Within HSE06 ΔSCF on r2SCAN+rVV10 geometries, a surface Mg atom (bonded to 5 O, and to F of the adsorbate; 0.1 Å above the adsorbate-free surface's top heavy atom; one of 4 alike) beside intact adsorbed WF6 on bare (100) face of MgO (areal coverage of 0.71 per square nanometer) (remark: its lab check passed, but had no case like this; its calibration, in a metal, may not carry over; a bond of the surface opens) is found to have a core-level Mg 2p3/2 binding energy (from the vacuum level of the adsorbate-free surface, calibrated to one measured line) of 54.02 eV.